Computed values

r²SCAN predicts that Mg₂ScAl in No. 139 has a volume of 20.8 A^3/atom.
PET-OMat-S (machine-learned potential) gives In₄HgTe₃ in No. 13 a volume of 31.2 A^3/atom.